Computed values

half-Heusler NbIrGe; PBEsol; shear modulus (Hill average): 79.75 GPa; Young's modulus (Hill average): 212.1 GPa; elastic constant C11: 286.8 GPa; elastic constant C12: 168.3 GPa; elastic constant C44: 97.32 GPa
TaTi (P4/nmm, no. 129); SCAN; volume: 17.3 Å³ per atom
VCo3Pd2 (C2/m); PBEsol (remark: doubtful); energy of formation: -0.04 eV per atom
Co3Cu3Sn2 (Pmmm, no. 47), +1% uniaxial deformation along [010]; PBEsol; net moment: 0.17 μB per atom
Y4N2STeSe (P-1, no. 2), ordered P-1 structure with 60% unlike-atom pairs; PBEsol; energy of formation: -1.86 eV per atom
LiO2Br (P4_2/ncm, no. 138); rev-vdW-DF2; calculated band gap: 1.25 eV
CsRuO3 (P2_1/c, no. 14); OFR2 (remark: not the ground state; doubtful); largest spin moment on one atom: 0.609 μB
Hf3AuN (Pm-3m, no. 221); rVV10 (remark: without LO-TO splitting); top optical phonon: 555 cm⁻¹
Pd8Sn2Bi (C2/m, no. 12); SevenNet-0 (machine-learned potential); bulk modulus: 118 GPa
Ni2Cu2Al3 (I4mm, no. 107), under biaxial strain of +2.4% in the (001) plane, other dimensions fixed; r²SCAN; density of states within about 0.2 eV of the Fermi level: 0.338 states/eV per atom; energy relative to the unstrained cell: 13.44 meV/atom; mean in-plane stress, positive in tension: 7.092 GPa
CoVO4 (Cmmm, no. 65), under biaxial strain of +2% in the (100) plane, other dimensions fixed; r²SCAN; mean distance to the nearest neighbour: 1.885 Å; shortest distance from O to its first shell of neighbours: 1.871 Å; longest distance from O to its first shell of neighbours: 1.938 Å
Ti2MnRh2CuGa2 (P-4m2, no. 115); AM05; density of states within about 0.2 eV of the Fermi level: 0.355 states/eV per atom
Ti3Ni2Zn (P4/mmm, no. 123), under +2.25% shear between [001] and [110]; r²SCAN; mean distance to the nearest neighbour: 2.577 Å; shortest distance from Ni to its first shell of neighbours: 2.551 Å; longest distance from Ni to its first shell of neighbours: 3.111 Å
VMoN2 (Pmm2, no. 25); PET-MAD-S 1.6 (machine-learned potential); shear modulus (Hill average): 190.4 GPa; Young's modulus (Hill average): 468.1 GPa; Poisson's ratio (Hill average): 0.229; longitudinal speed of sound in a polycrystal: 8.342 km/s; transverse speed of sound in a polycrystal: 4.944 km/s; elastic Debye temperature: 774.6 K
NpPd2Si2 (I4/mmm, no. 139); PBEsol (remark: not the ground state); energy of formation: -0.56 eV per atom
Bi8TeSe3P2 (Pm, no. 6); SevenNet-0 (machine-learned potential) (remark: doubtful: it includes the strain energy of another functional's geometry); energy of formation: -0.10 eV per atom